| formula | case | method | remark | log10(s$_{r}$) at 300 °C, with s$_{r}$ the reactive sticking coefficient without blocking by the layer |
|---|---|---|---|---|
| reaction Mo((CH3)3CN)2(N(CH3)2)2* → Mo(CH3C(CH2)(CH3)N)((CH3)3CN)(N(CH3)2)2* + H* on Mo(110) precovered with 9.1 H per nm² | lateral cell area: 1.75 nm² | harmonic transition-state theory on RPBE//rev-vdW-DF2 | may be too fast, as any rise to the separated fragments isn't counted | -22.6 |